Simulation summary

DFT (LDA) predicts that rhombohedral ZrPtF6 in R-3, No. 148 (remark: doubtful: it includes the strain energy of another functional's geometry) has a ΔEf of -2.6 eV/atom. SevenNet-0 (machine-learned potential) predicts that orthorhombic zirconium germanate in Cmmm, No. 65 has a G_Hill of 96.60 GPa, a polycrystalline Young's modulus (Hill) of 248.9 GPa, a Poisson's ratio (Voigt–Reuss–Hill average) of 0.288, a longitudinal wave velocity of the polycrystalline aggregate of 7.694 km/s, an aggregate shear-wave velocity VS of 4.197 km/s and a Debye temperature derived from elastic moduli of 617.5 K. DFT (r2SCAN) predicts that tetragonal Cu2Ni4FeMnN2 in I4/mmm, No. 139 (remark: not the ground state) has a theoretical electronic band gap of 0.0 eV. r2SCAN+D3(BJ) gives HfTaNb7 in Cm a cell volume per atom of 18 Å^3/atom. WC predicts that B4P2AsSb in P3m1 has a cell volume per atom of 14 Å^3/atom. BEEF-vdW gives monoclinic ordered SbSeBr0.5Cl0.5 in Cm, No. 8 a ΔH_mix relative to SbSeCl (P63mc) and SbSeBr (P63mc) of 0.995 meV/atom. DFT (r2SCAN) gives Au5Pt3 in P4/mmm a ΔEf of 0.0 eV/atom. DFT (PBEsol) predicts that orthorhombic AuSbS in Pmn21, No. 31 (remark: without LO-TO splitting) has a maximum zone-center phonon frequency (no LO-TO splitting) of 286 cm^-1. SevenNet-l3i5 (machine-learned potential) predicts that monoclinic Mg2Si2Bi3Sb in C2, No. 5 has a lowest Γ-point phonon frequency excluding acoustic modes (imaginary reported as negative) of 31.92 cm^-1. WC predicts that Cu2HgPbS2Te2 in Fmm2 (remark: doubtful: it includes the strain energy of another functional's geometry) has a ΔEf of -0.1 eV/atom. rVV10 gives α-arsenic (-3% uniaxial strain along [11-20]) a DOS within ~0.2 eV of EF of 0.137 states/eV per atom, an E(ε) − E(0) of 4.867 meV/atom and a tension-positive uniaxial stress of -2.087 GPa. DFT (r2SCAN) gives MgIrGa in I4mm (+1% biaxial strain in the (001) plane) (remark: doubtful) a d_max from Ga to its first coordination shell of 3.199 Å. MACE-MPA-0 (machine-learned potential) predicts that hexagonal Cu3Ir2Pt in P-6m2, No. 187 (+0.75% biaxial strain in the (0001) plane) has a lowest Γ-point phonon frequency excluding acoustic modes (imaginary reported as negative) of 43.09 cm^-1. DFT (r2SCAN) gives WMoRu6 in P-6m2 a cell volume per atom of 14 Å^3/atom. hybrid DFT (HSE06) predicts that monoclinic BiCaS2Br in C2/m, No. 12 (+2% biaxial strain in the (010) plane) has a theoretical Eg (direct) of 2.951 eV. DFT (r2SCAN) gives tetragonal Al2PdZr2 in P4/mbm, No. 127 a cell volume per atom of 18 Å^3/atom. MACE-MPA-0 (machine-learned potential) predicts that TaWS4 in P-6m2 (remark: doubtful: it includes the strain energy of another functional's geometry) has a ΔEf of -0.9 eV/atom. r2SCAN+rVV10 gives monoclinic Mg6SeSTe4 in C2/m, No. 12 (remark: doubtful) an effective mass of electrons of 0.26 m₀. DFT (PBEsol) predicts that monoclinic lithium hafnate in C2/m, No. 12 has a cell volume per atom of 10 Å^3/atom. PET-MAD-S 1.6 (machine-learned potential) predicts that tetragonal Al2VTi in I4/mmm, No. 139 has a ΔEf of -0.4 eV/atom. SevenNet-l3i5 (machine-learned potential) gives monoclinic ordered GeS0.5Te0.5 in Cm, No. 8 (+1.5% biaxial strain in the (100) plane) (remark: doubtful: it relaxed to a cell whose proportions differ from the given one's by over 8%; without LO-TO splitting) a maximum zone-center phonon frequency (no LO-TO splitting) of 211 cm^-1. r2SCAN0 gives tetragonal Mo2CaO4 in I41/amd, No. 141 a net magnetization of 0.0 μB per atom. PET-OMAD-S (machine-learned potential) predicts that orthorhombic HgSiS in Pmn21, No. 31 has a lowest Γ-point phonon frequency excluding acoustic modes (imaginary reported as negative) of 41.44 cm^-1. hybrid DFT (HSE06) gives orthorhombic ordered Ge0.25Si0.75 in Pmma, No. 51 (+1% uniaxial strain along [100]) a theoretical electronic band gap of 1.0 eV. HISS gives tetragonal Ru2BaSb2 in I4/mmm, No. 139 (remark: without LO-TO splitting) a maximum zone-center phonon frequency (no LO-TO splitting) of 258 cm^-1. PET-MAD-S 1.6 (machine-learned potential) gives monoclinic ordered PbS0.25Se0.5Te0.25 in P2/m, No. 10 a ΔEf of -0.6 eV/atom. DFT (PBEsol) gives tetragonal Rh3Nb2Ta in P4/mmm, No. 123 a DOS within ~0.2 eV of EF of 0.791 states/eV per atom, a G_Hill of 88.51 GPa, a polycrystalline Young's modulus (Hill) of 237.3 GPa, an elastic stiffness c11 of 403.9 GPa, an elastic stiffness c12 of 132.6 GPa and an elastic stiffness c13 of 188.8 GPa. HSEsol predicts that Ga3AlSb4 in Amm2 has a theoretical electronic band gap of 1.0 eV. HISS predicts that trigonal PbGe3C2 in P3m1, No. 156 (at 5 GPa) has a cell volume per atom of 16 Å^3/atom. SevenNet-l3i5 (machine-learned potential) predicts that tetragonal RhCoBaGe2 in I-4m2, No. 119 (remark: without LO-TO splitting) has a maximum zone-center phonon frequency (no LO-TO splitting) of 271 cm^-1. hybrid DFT (HSE06) gives cubic InGe in Fd-3m, No. 227 a DOS within ~0.2 eV of EF of 0.440 states/eV per atom. PET-OMAD-S (machine-learned potential) gives MgCdSeS in I41md a ΔEf of -0.9 eV/atom.